formula, case, theory, remark, result
a-In–Ga–Zn–O with cation ratio In:Ga:Zn = 3:2:1, "In atom (bonded to 5 O; to 6 O without the defect; 2.88 Å from the defect) at an O vacancy holding two H (charge 0; as two H on metals; the missing O was bonded to 2 In and 2 Ga; nearest metals Ga at 1.6 Å, Ga at 1.9 Å, In at 2.9 Å, In at 3.4 Å and In at 3.5 Å)", HSE06 on r2SCAN geometries, "such values missed their lab check, which had only other elements; a learned potential made the glass; includes a lasting rearrangement of the glass", ¹¹⁵In NMR quadrupolar coupling parameter C_Q -200 MHz
a-In–Ga–Zn–O with cation ratio In:Ga:Zn = 1:3:6, "In atom (bonded to 5 O; 3.75 Å from the defect) at an O vacancy (charge 0; the missing O was bonded to 1 Ga and 3 Zn; nearest metals Ga at 1.6 Å, Zn at 1.7 Å, Zn at 1.8 Å, Zn at 2.7 Å and Zn at 3.0 Å)", r2SCAN meta-GGA, "such values missed their lab check, which had only other elements; a learned potential made the glass", ¹¹⁵In NMR quadrupolar coupling parameter C_Q 253 MHz; quadrupolar asymmetry 0.69
amorphous In-Ga-Zn oxide (In:Ga:Zn = 4:2:3), "In atom (bonded to 6 O; 3.61 Å from the defect) at an O vacancy holding one H (charge -1; as H on metal; the missing O was bonded to 2 In and 1 Ga; nearest metals In at 1.8 Å, In at 1.8 Å, Ga at 2.1 Å, In at 3.1 Å and Ga at 3.2 Å)", LAK on r2SCAN geometries, "such values missed their lab check, which had only other elements; a learned potential made the glass; it may ionize in a larger cell; metals trap two of the electrons, and in HSE06 such forms are almost never as stable as charge +1", ¹¹⁵In NMR quadrupolar coupling parameter C_Q 220 MHz
a-In–Ga–Zn–O with cation ratio In:Ga:Zn = 2:1:1, "In atom (bonded to 6 O; 2.96 Å from the defect) at an O vacancy holding one H (charge -1; as H on metal; the missing O was bonded to 1 In, 1 Ga and 1 Zn; nearest metals Zn at 1.5 Å, Ga at 1.8 Å, In at 2.0 Å, Ga at 2.7 Å and Zn at 3.5 Å)", LAK on r2SCAN geometries, "such values missed their lab check, which had only other elements; a learned potential made the glass; the structure isn't a minimum in HSE06; it may ionize in a larger cell; metals trap two of the electrons, and in HSE06 such forms are almost never as stable as charge +1", ¹¹⁵In NMR quadrupolar coupling parameter C_Q 133 MHz
amorphous In-Ga mixed oxide with a molar In-to-Ga ratio of 1:2, "In atom (bonded to 5 O; 3.91 Å from the defect) at an O vacancy (charge +2; the missing O was bonded to 2 In and 2 Ga; nearest metals Ga at 2.3 Å, In at 2.4 Å, Ga at 2.4 Å, In at 2.4 Å and Ga at 3.3 Å)", HSE06 on r2SCAN geometries, "such values missed their lab check, which had only other elements; a learned potential made the glass", ¹¹⁵In NMR quadrupolar coupling parameter C_Q -247 MHz
a-In–Ga–Zn–O with cation ratio In:Ga:Zn = 3:1:1, "In atom (bonded to 6 O; 3.71 Å from the defect) at an O vacancy holding one H (charge +1; as H on metal; the missing O was bonded to 4 In; nearest metals In at 2.1 Å, In at 2.2 Å, In at 2.6 Å, In at 2.6 Å and In at 3.7 Å)", LAK on r2SCAN geometries, "such values missed their lab check, which had only other elements; a learned potential made the glass; the sign means little, as η is near 1", ¹¹⁵In NMR quadrupolar coupling parameter C_Q 180 MHz
amorphous In2O3, "In atom (bonded to 5 O and 1 H; to 5 O without the defect; 1.98 Å from the defect) at an O vacancy holding one H (charge +1; as H on metal; the missing O was bonded to 4 In; nearest metals In at 2.3 Å, In at 2.4 Å, In at 2.5 Å, In at 2.6 Å and In at 3.5 Å)", LAK on r2SCAN geometries, "such values missed their lab check, which had only other elements; a learned potential made the glass", ¹¹⁵In NMR quadrupolar coupling parameter C_Q -262 MHz
a-In–Ga–Zn–O with cation ratio In:Ga:Zn = 2:3:1, "In atom (bonded to 4 O at 2.05 to 2.14 Å), defect-free, quenched sample 3", HSE06 on r2SCAN geometries, "such values missed their lab check, which had only other elements; a learned potential made the glass; the sign means little, as η is near 1", ¹¹⁵In NMR quadrupolar coupling parameter C_Q -279 MHz
amorphous In-Ga oxide (In:Ga = 2:1), "In atom (neighbours O at 2.14, 2.14, 2.19, 2.20 and 2.39 Å; H at 1.78 Å; nearest metal In at 2.97 Å; 1.78 Å from the defect) at interstitial H (charge -1; as H on metal; nearest metals In at 1.8 Å, In at 1.9 Å, In at 2.9 Å, In at 3.0 Å and Ga at 3.7 Å)", LAK on r2SCAN geometries, "such values missed their lab check, which had only other elements; a learned potential made the glass; usually not the lowest form at this charge", ¹¹⁵In NMR quadrupolar coupling parameter C_Q -90 MHz; quadrupolar asymmetry 0.51
a-In–Ga–Zn–O with cation ratio In:Ga:Zn = 3:1:2, "In atom (with a share of the trapped electrons; neighbours O at 2.08, 2.09, 2.14 and 2.14 Å; H at 1.98 Å; nearest metal Zn at 3.11 Å; 1.98 Å from the defect) at an O vacancy with one H 3.3 Å away (charge -1; as H on metal; the missing O was bonded to 3 In and 1 Zn; the metals nearest to the vacant site are In at 1.7 Å, In at 2.1 Å, In at 2.5 Å, In at 2.7 Å and Zn at 3.7 Å)", LAK on r2SCAN geometries, "such values missed their lab check, which had only other elements; a learned potential made the glass; it may ionize in a larger cell; metals trap two of the electrons, and in HSE06 such forms are almost never as stable as charge +1", ¹¹⁵In NMR quadrupolar coupling parameter C_Q -134 MHz; quadrupolar asymmetry 0.51
a-In–Ga–Zn–O with cation ratio In:Ga:Zn = 2:1:3, "In atom (with a share of the trapped electrons; neighbours O at 2.16, 2.17 and 2.19 Å; nearest metal Zn at 2.62 Å; 4.66 Å from the defect) at interstitial H (charge -1; as a hydroxyl; nearest metals Zn at 2.1 Å, Zn at 2.3 Å, Zn at 2.4 Å, In at 2.5 Å and In at 2.7 Å)", r2SCAN meta-GGA, "such values missed their lab check, which had only other elements; a learned potential made the glass; the structure isn't a minimum in HSE06; metals trap two of the electrons, and in HSE06 such forms are almost never as stable as charge +1; includes a lasting rearrangement of the glass", ¹¹⁵In NMR quadrupolar coupling parameter C_Q -305 MHz; quadrupolar asymmetry 0.37
amorphous In-Zn mixed oxide with a molar In-to-Zn ratio of 1:3, "In atom (bonded to 5 O at 2.10 to 2.19 Å), defect-free, quenched sample 6", r2SCAN meta-GGA, "such values missed their lab check, which had only other elements; a learned potential made the glass", ¹¹⁵In NMR quadrupolar coupling parameter C_Q 147 MHz; quadrupolar asymmetry 0.83